Simulation summary

Calculations on a shorted parallel-plate capacitor made of (0001)-oriented WZ AlN and (111)-oriented, niobium-terminated NbN electrodes (8 cation layers thick, rock-salt NbN strained to match the film, abrupt interfaces, single domain) with PBEsol with a finer k-mesh on r²SCAN+rVV10 geometries (remark: the same calculation in HSE06 missed its lab check; an electrode reconstructed) yield a φ_Bn at the interface where P points from the electrode into the film of 2.36 eV, an electron injection barrier at the electrode to which the polarization points of 1.87 eV, a Φ_p (P pointing away from the interface) of 1.85 eV and a hole Schottky barrier height with polarization pointing toward the interface of 2.34 eV.
Calculations on an In atom (bonded to 4 O; 2.87 Å from the defect) at an O vacancy (charge 0; the missing O was bonded to 4 In; nearest metals In at 1.8 Å, In at 2.2 Å, In at 2.9 Å, In at 3.0 Å and In at 3.1 Å) in In2O3 with an amorphous structure with r²SCAN (remark: not checked against measurements; a learned potential made the glass; it may ionize in a larger cell; includes a lasting rearrangement of the glass; with the core hole its sign may differ) yield an initial-state In 1s binding energy relative to the average for indium in the defect-free film of 0.10 eV and an In 1s BE shift (initial state only, same atom, defective minus pristine) of -0.23 eV.
Calculations on the Hf(NH3)Cl2* fragmentation step giving HfCl2* + NH3* on a HfN(100) slab with an Hf/N mixed termination with rev-vdW-DF2 (remark: this method missed its lab check; the program warned about an electronic state) yield a forward activation barrier from the adsorbed reactant of 0.82 eV.
Calculations on gaseous ZnO (name: zinc monoxide) with r²SCAN-D4//ωB97X-D3(BJ) (remark: not checked against measurements; the neutral has a lower form) yield an adiabatic ionization energy of 9.08 eV and an E(neutral) − E(anion) with both at the neutral equilibrium geometry of 2.29 eV.
With PBEsol, we obtain for a rutile cell of 8 TiO2 formula units in which 4 In and 4 Sb occupy Ti sites (lowest-energy arrangement identified, zero stress, space group P-421m) (remark: not checked against measurements) a lowest Γ-point optical phonon frequency (24-atom cell, no LO-TO splitting) of 72 cm-1 and a maximum optical phonon frequency at Γ (24-atom cell, LO–TO splitting neglected) of 735 cm-1.
Calculations on (Na, Al)-codoped w-ZnO with Na on 8.33% and Al on 8.33% of cation sites (fully relaxed, single Zn40Na4Al4O48 SQS) with r²SCAN+rVV10 (remark: not checked against measurements) yield an a-axis length of 3.238 angstrom and a lattice constant c of 5.196 angstrom.
With harmonic transition-state theory on optB88-vdW//rev-vdW-DF2, we obtain for the reaction RuF5* + Al* → RuF4* + AlF* on Al-terminated RuAl(100) (remark: the same calculation in rev-vdW-DF2 missed its lab check on barriers; the saddle is only one stage's, and another may be higher; DFT didn't follow the whole path) a log10(k_f/s⁻¹) at 200 °C, per site at unit coverages of 9.7, a log10(k_f/s⁻¹) at 300 °C, per site at unit coverages of 10.2, a log10(k_f/s⁻¹) at 400 °C, per site at unit coverages of 10.6 and a log10 of the reverse rate coefficient in s⁻¹ per surface site at 300 °C, for unit coverages of the reacting species of -7.0.
With r²SCAN+SOC + Boltzmann transport with a constant relaxation time, we obtain for Bi2Te3-type diindium tritelluride (structure optimized with r2SCAN) (remark: the same calculation in r2SCAN missed its lab check on Hall coefficients for a constant mean free path; without dispersion, so weakly bound layers or chains may lie too far apart; so anisotropic that a polycrystal's value can lie far from the mean) an initial slope dρ_H/dB of the ordinary Hall resistivity for B ∥ a at 295 K (negative if electron-like) of -44.7 ×10⁻¹⁰ m³/C, an ordinary weak-field Hall coefficient at 295 K with the field along the c axis (negative for electron-like carriers) of -50.9 ×10⁻¹⁰ m³/C and a directional mean of the ordinary Hall coefficient for ω_cτ ≪ 1 at 295 K (R_H < 0 for electrons) of -46.7 ×10⁻¹⁰ m³/C.
Calculations on an unsupported nanowire of diameter 2.14 nm with its axis along [100], made of nickel monoaluminide [Pm-3m, No. 221] (88 atoms per unit cell, composition Al44Ni44) with r²SCAN (remark: not checked against measurements) yield an energy per atom relative to the bulk crystal at 0 K of 0.306 eV per atom and an effective surface energy γ_eff at 0 K (excess energy per nominal area) of 2.24 J/m^2.
Calculations on Ni substituting for Si at the metastable form of the coincidence interface of Si-terminated NiSi2(111) with O-terminated α-quartz SiO2(0001) (substituting on the most compressed Si site, one antisite atom per 0.88 nm², matched at 7:4 surface cells, rotated by 19.1°, SiO2 strained by 2.4% and 2.4%) with r²SCAN (remark: not checked against measurements; an idealized interface, with no sites tried inside the SiO2; the partner has distorted; the clean interface may be only metastable; the antisite atom relaxes over 1 Å off that site) yield a solute binding energy relative to a substitutional site in bulk NiSi2, negative if bound of 3.01 eV.
With RPBE, we obtain for Ir on Ti's site in α-Ti [P63/mmc] (remark: the same calculation in PBEsol missed its lab check) a V_rel of -4.7 Å^3, a biaxial strain coefficient of the formation energy, (001) plane, tensile strain positive of 24 meV/%, a lowest slope of formation energy vs. tensile strain among defect orientations, uniaxial stress along [100] of -43 meV/% and a maximum ∂E_form/∂ε over orientations, uniaxial tension along [100] with lateral relaxation of 33 meV/%.
With RPBE//rev-vdW-DF2, we obtain for the reaction WCl6* + Si(CH3)3* → WCl5* + SiCl(CH3)3* on W(110) (remark: this method puts whole depositions too far uphill) a ΔE_rxn (species adsorbed separately) of -2.28 eV.
With PBE0-D3(BJ)//ωB97X-D3(BJ), we obtain for the dissociative attachment process e + ZrCl4(NH3) → Cl⁻ + ZrCl3(NH3) in the gas phase (remark: not checked against measurements) a thermochemical threshold at 0 K of 1.21 eV.
With PBEsol on rescaled r²SCAN geometries, we obtain for the Ru_Cu-B_i pair in copper [Fm-3m, No. 225] (108-atom host supercell) (remark: not checked against measurements; the lone B has another site of nearly the same energy; only an order of magnitude, with no vibrational entropy) a log₁₀ K_eq for the pairing reaction X + Y ⇌ XY at 100 °C (dilute limit, concentrations normalized per host atom) of 11.9 and a log₁₀ K_eq for the pairing reaction X + Y ⇌ XY at 400 °C (dilute limit, concentrations normalized per host atom) of 6.9.
Calculations on H interstitial in amorphous In-Ga-Zn-O (In:Ga:Zn = 1:4:1) with HSE06 (relaxed in HSE06) (remark: a learned potential made the glass; not checked against measurements; the RPA puts such levels lower in energy; some of its traps are shallow in r2SCAN, and may ionise in a larger cell) yield a std. dev. of the charge-state transition level ε(+1/-1) over sites of 0.18 eV and a spread (1σ) of the +1/-1 defect transition level over sites, once any downhill hop has occurred in each charge state of 0.16 eV.
Calculations on near-interfacial V_O in an amorphous HfO2/In3GaZn2O8 bilayer, both layers amorphous (0.8 Å into the amorphous HfO2 from interface 1, total charge +2, reaction: H in the O vacancy + H on a nearby anion → the vacancy + H2) with HSE06 (remark: one path at one site in one model; may include a change elsewhere in the stack; not checked against measurements) yield an activation energy for the reverse reaction, E_a,r of 0.95 eV.
With scalar-relativistic r²SCAN, we obtain for an isolated pair of neutral Hg and Tl atoms (lowest electronic state found, spin-unrestricted) a mean-square total spin ⟨S²⟩ at a distance of 1.6 Å of 0.75, a mean-square total spin ⟨S²⟩ at a distance of 1.8 Å of 0.75, a mean-square total spin ⟨S²⟩ at a distance of 2 Å of 0.75, a mean-square total spin ⟨S²⟩ at a distance of 2.2 Å of 0.75, a mean-square total spin ⟨S²⟩ at a distance of 2.4 Å of 0.75 and a mean-square total spin ⟨S²⟩ at a distance of 2.6 Å of 0.75.
With transition-state theory on optB88-vdW//r²SCAN+rVV10, we obtain for HfCl4 adsorbed on a full inhibitor layer of butanethiol (bound by BuSH → C4H9S* + H*; 5.1 per nm²), less one molecule per cell, on bare C54-TiSi2(001) (1.57 nm² cell, gas at 10 Pa) (remark: not checked against measurements; it binds more strongly between the inhibitors; rates may be too high at low temperature; the slab has a lower form; with estimated vibrations) a log10 of the equilibrium site occupancy (fraction of sites) by the intact molecule at 250 °C, neglecting reactions of -7.6.
With rev-vdW-DF2//r²SCAN+rVV10, we obtain for MoF6 adsorbed on a full inhibitor layer of butylphosphonic acid (bound by BuPO3H2 + OH* → PC4H10O3* + H2O; 5.4 per nm²), less one molecule per cell, on OH-terminated amorphous Al2O3 (7.2 OH nm⁻²) (1.11 nm² surface unit cell) (remark: not checked against measurements; includes a rearrangement of the surface; one patch of a glass that a learned potential made; the reference layer relaxed to a lower form; the slab has a lower form) an E_ads of the molecule (negative = bound) of -0.64 eV.
With r²SCAN-D4/SMD//B3LYP-D4, we obtain for the aqueous cleavage of the Hf-N bond of Hf(NH2)3-NHHf(NH2)3 (a cluster model of a nitrogen-rich nitride of Hf) by H2O2 (keeping its O-O bond) (3 further explicit waters, etchant at 1 mol/L, a path on which the metal first binds the new group) (remark: this method missed its lab check; rough, as its top isn't a saddle; the metal has fewer neighbors than in many solids, so may react far more easily than its film; the metal may hold too few waters; ωB97M-V's barriers on metals are below measured ones; forms with a further bridge, which can be much lower, were left out) a ΔG‡ at 25 °C (maximum rise in G from the reactants or any prior on- or off-path minimum) of 47.7 kJ/mol and a log10(k_Eyring/s⁻¹) per bond at 25 °C with 1 mol/L etchant of 4.4.
With ωB97M-V/SMD//B3LYP-D4, we obtain for the intermediate in the aqueous cleavage of the Si-C bond of Si(OH)3-CH3 (a cluster model of a low-k organosilicate) by HF with H3O⁺ (3 further explicit waters, etchant at 1 mol/L, its parts already together, associative path; at this point: adduct) a WBI(Si–C_leaving) of 0.79, an IAO partial charge of the central Si of 1.84 e, an IAO charge on the leaving C of -0.93 e and a Si-F Wiberg bond order (new bond) of 0.51.
Calculations on the V_Ti–C complex in titanium monosilicide [Pnma, No. 62] (C with 2 Si and 3 Ti neighbors, incl. vacancy formation, μ_C from CH4 with H2 released, μ_Ti from pure Ti) with PBEsol on rescaled r²SCAN geometries (remark: not checked against measurements) yield a dissolution energy neglecting zero-point vibrations of 5.86 eV and a solution energy including r2SCAN zero-point energy of 5.31 eV.
With a collision-limit estimate on r²SCAN-D4//PBE0-D3(BJ), we obtain for the gas-phase reaction AlEt2Cl → AlEt2 + Cl (remark: not checked against measurements) an upper bound on log10(k∞/s⁻¹) at 200 °C of -39.0, an upper bound on log10(k∞/s⁻¹) at 300 °C of -29.3 and an upper bound on log10(k∞/s⁻¹) at 400 °C of -22.4.
Calculations on Te on O's site in monoclinic HfO2 [P21/c] (on the O site with 4 Hf neighbours at a mean 2.20 Å, net spin 1 μB at charge +3 and 0 μB at charge +2, in a metastable form at charge +2) with DD-r²SCAN + one-dimensional multiphonon theory with HSE06 coupling (remark: it has rearranged away from the named sites; one charge is never the lowest (negative U); from an extrapolated curve; other routes probably dominate; such values missed their lab check badly, and real capture can be far faster) yield a direct multiphonon electron capture cross-section at 300 K, charge state +3 of 1.5e-24 cm².
With ωB97M-V//ωB97X-D3(BJ), we obtain for the gas-phase ion-pair formation e⁻ + Zn(acac) → Zn⁺ + acac⁻ + e⁻ (acac: acetylacetonato) (remark: not checked against measurements) a thermochemical threshold at 0 K of 8.35 eV.
With HSE06, we obtain for Ir on Zr's site in ZrO2 [P42/nmc] (remark: spin-orbit coupling matters here, and is left out; less sure for a partly filled d or f shell; an unsure finite-size correction; the host's gap may be too narrow) a (7+/6+) CTL above the VBM of 0.95 eV and a (7+/6+) CTL below the CBM of 4.78 eV.
With ωB97M-V//ωB97X-D3(BJ), we obtain for gaseous [ZnBr2]2 (name: zinc dibromide dimer) a vertical ionisation energy (VIE) of 10.39 eV.
With r²SCAN, we obtain for O on a lattice site in germanium (charge state -1, 1 unpaired electron, off-center O, resembling a vacancy-interstitial pair) (remark: rough, as an atom is too loosely held to be harmonic) a longitudinal force constant between O and each of the 2 nearest Ge atoms neighboring it or its starting site of 12.6 eV/Å² and a stretching constant k(O–Ge) for the 3rd–4th nearest Ge among atoms neighboring O or its starting site of 0.2 eV/Å².
With CCSD(T)//PBE0-D3(BJ), we obtain for the gas-phase reaction TaF4(OH) → TaF4 + OH (remark: not checked against measurements) an enthalpy of bond dissociation at 298 K of 488.2 kJ/mol.
Calculations on indium gallium zinc oxide [P2/m, No. 10] (Ga and Zn ordered in rows, atom: O with 1 Ga at 1.94 Å and 3 In at 2.21 to 2.23 Å) with r²SCAN ΔSCF (remark: such values missed their lab check) yield an O 1s XPS chemical shift vs. the mean of all oxygen sites in the defect-free crystal of -0.10 eV.
Calculations on the reaction MoO2Cl* → MoO2* + Cl* (further dissociation; following MoO2Cl2 → MoO2Cl* + Cl*; the grafted Mo is bonded to four Co of the surface) on bare Co(0001) (0.84 nm² cell) with rev-vdW-DF2//r²SCAN+rVV10 (remark: not checked against measurements) yield a net energy change on reaction, ΔE of 0.62 eV.
With r²SCAN + transition-state theory, we obtain for H interstitial in amorphous In-Ga-Zn-O (In:Ga:Zn = 3:2:1) (174-atom supercell, sample 5) (remark: a learned potential made the glass; the activation energy is too high, to judge by measurements) an E_a from an Arrhenius fit of the defect diffusivity over 100–400 °C, charge state +1 of 0.95 eV and a log10 D_0 (cm²/s), q = +1, 100–400 °C of -2.3.